Formula  Case  Theory  Remark  Participation of the named motion in the band [%]
a-SiO2 terminated by OH at an areal density of 4.1 nm⁻²  band of the Si-O stretch of OH bonded to Mo and Si (one mode per cell) at the reacting site before the step O-H* + O-MoCl4* → (O)2MoCl3* + HCl (earlier: MoCl5 binds at O-H and loses Cl as HCl), cell covering 1.5 square nanometres  r2SCAN+rVV10  one small patch, and a learned potential made the glass; less sure, as it couples to atoms that were held  67